Simulation summary

| formula | case | functional | remark | result |
|---|---|---|---|---|
| vacant O site near the interface of orthorhombic-phase HfO₂(100) on amorphous Al₂O₃ | a-Al₂O₃ side, 1.3 Å from interface 1, site with 3 Al nearest neighbors | HSE06 hybrid DFT | one site in one model | spin-only total magnetic moment of the supercell, charge state +1 1 μ_B; R_min(Al-Al) across the vacancy (charge +1) 3.38 Å; largest Hirshfeld-projected spin on any one atom, an Al atom, charge state +1 0.46 μ_B |
| near-interface O vacancy in a-SiO₂/β-Ga₂O₃(2̄01) | mixed Ga/Si coordination (2 Ga, 1 Si), 0.4 Å inside a-SiO₂ from interface 2 | HSE06 hybrid DFT | one site in one model | spin-only total magnetic moment of the supercell, charge state +2 0.00 μ_B; R_min(Ga-Ga) across the vacancy (charge +2) 3.04 Å |